According to DFT-r2SCAN, the 193Ir Mössbauer parameters of Ga₄Pd₃IrLa₂ (space group No. 115) has a ΔE_Q(Ir) of 0.80 mm/s, an EFG tensor eigenvalue V_zz for Ir of 5.17 ×10²¹ V/m² and a (V_xx − V_yy)/V_zz at the Ir site of 0.00. At the DFT-r2SCAN level, a neutral In vacancy in In₂Cu₂O₅ (space group No. 33) (Wyckoff 4a, (x, y, z) = (0.21, 0.29, 0.39), In-rich chemical potentials) shows a defect formation energy without geometry optimisation of 8.11 eV. According to r²SCAN + spin-orbit coupling, InMn₂Zr₂ (space group No. 65) has a Mn orbital moment for magnetization along the b axis of 0.000 μB and an orbital moment μ_L of Mn for spins parallel to the c axis of 0.004 μB. At the DFT-r2SCAN level, La4RhPt (space group P21/m) shows an EFG tensor eigenvalue V_zz for Pt of -24.7 ×10²¹ V/m² and a (V_xx − V_yy)/V_zz at the Pt site of 0.99. According to HSE06 + spin-orbit coupling, PtGeS₃ (space group No. 12) has a thermopower S (undoped, T = 900 K) of -670 uV/K. At the DFT-HSE06 level, Ni at the In position in a-O₆₀In₄₀ (remark: this method missed its lab check; a learned potential made the glass; only 2 of 6 sites gave a value) shows a standard deviation over sites of the vertical charge transition level above the VBM, charge 0 to +1 of 0.14 eV. At the r²SCAN+rVV10 with HSE06 band edges level, rhombohedral GeTe(112̄0) on trigonal BaMg₂As₂(101̄1) (remark: this method missed its lab check) shows an E_v(GeTe) - E_v(BaMg₂As₂) of 0.53 eV. According to r²SCAN+rVV10, the 197Au Mössbauer parameters of gold difluoride (AuF₂) (space group No. 64) has a ΔE_Q(Au) of -0.86 mm/s, an EFG tensor eigenvalue V_zz for Au of -7.80 ×10²¹ V/m² and a (V_xx − V_yy)/V_zz at the Au site of 0.45. At the r²SCAN+rVV10 level, the 197Au Mössbauer spectrum of BaAu3As3 (space group Pm-3n) shows a ΔE_Q(Au) of 0.73 mm/s, an EFG tensor eigenvalue V_zz for Au of 6.87 ×10²¹ V/m² and a (V_xx − V_yy)/V_zz at the Au site of 0.00. According to r²SCAN+rVV10, AgCe₃K₄S₈ (space group No. 166) has a mean energy of the filled cerium 4f states measured from the Fermi level of -1.13 eV, a per-atom electron population of the occupied S(3p) states of 4.8 and a mean energy of the filled sulfur 3p states measured from the Fermi level of -2.40 eV. At the r²SCAN + spin-orbit coupling level, Fe₂YSi₂B (space group No. 123) shows an orbital moment μ_L of Y for spins parallel to the c axis of 0.004 μB, an orbital moment μ_L of Fe for spins parallel to the c axis of 0.029 μB, an orbital moment μ_L of Si for spins parallel to the c axis of -0.002 μB, an Y orbital moment for magnetization along the a axis of 0.009 μB and a Fe orbital moment for magnetization along the a axis of 0.046 μB. At the DFT-HSE06 level, Ge on As's site in BeGeAs2 (space group I-42d) shows a (-1/0) defect level above the top of the valence band of 0.20 eV and a (-1/0) defect level below the bottom of the conduction band of 1.10 eV. According to r²SCAN + spin-orbit coupling, LaFe9Si4 (space group I4/mcm) has an orbital moment μ_L of La for spins parallel to the c axis of -0.018 μB, an orbital moment μ_L of Si for spins parallel to the c axis of -0.002 μB, a La orbital moment for magnetization along the a axis of -0.016 μB and a Si orbital moment for magnetization along the a axis of -0.003 μB. According to r²SCAN with HSE06 band edges, W at the Sb position in monoclinic ScSr₂SbO₆ (remark: further charges may be stable) has a (0/+1) defect level above the top of the valence band of 4.13 eV and a (0/+1) defect level below the bottom of the conduction band of 1.58 eV. At the r²SCAN + spin-orbit coupling level, AlFeCr (space group No. 107) shows a magnetic anisotropy energy density of 0.16 MJ/m³ and a MAE of 0.019 meV per magnetic atom. At the r²SCAN + spin-orbit coupling level, iron distannide (FeSn₂) (space group No. 12) shows a Fe orbital moment for magnetization along [−0.61 0 1] of 0.075 μB and a Fe orbital moment for magnetization along the b axis of 0.081 μB.